The (10-10) surface plane of Mg3CuAl3Ge2 (space group P-62m) (11.6 Å film) was studied in r²SCAN+D3(BJ), where its γ_surf equals 1.1 J m⁻².